| Formula | Symmetry | Case | expt. | Theory | Remark | Magnetic moment [μB/atom] |
|---|---|---|---|---|---|---|
| Ni | Fm-3m | - | saturation moment per atom 0.616 μB (fcc, ground state, T = 0) | DFT-r2SCAN | - | 0.73 |
| orthorhombic Ru$_3$Co | Pmm2, no. 25 | - | - | DFT-r2SCAN | - | 0.27 |
| La2MnCoSi2 | P-4m2 | +1% biaxial strain in the (001) plane | - | DFT-PBE | - | 0.10 |
| monoclinic CaFeReO$_6$ | Pc, no. 7 | - | - | DFT-r2SCAN | - | 0.00 |
| KCaVO4 | Cmcm | - | - | PBE+U | - | 0.00 |
| Co3NiCu3Zn | P-6m2 | - | - | DFT-PBEsol | - | 0.62 |
| tetragonal Sr$_2$CrGe$_2$O$_8$ | P4bm, no. 100 | - | - | DFT-r2SCAN | - | 0.15 |
| orthorhombic CoAgSnSb | Pmn2$_1$, no. 31 | - | - | DFT-PBEsol | - | 0.13 |
| trigonal NiAs$_2$O$_6$ | P$\bar{3}$1m, no. 162 | +1% (0001) biaxial strain | - | DFT-PBE | - | 0.22 |
| tetragonal Fe$_7$Co$_4$Ni$_3$ | P4mm, no. 99 | +2.25% shear deformation between [110] and [001] | - | DFT-PBEsol | - | 1.98 |
| tetragonal Mn$_2$Co$_5$Ni | P4/mmm, no. 123 | - | - | DFT-PBEsol | doubtful | 0.35 |
| orthorhombic CoNi$_3$O$_4$ | Cmmm, no. 65 | - | - | r2SCAN+rVV10 | - | 1.12 |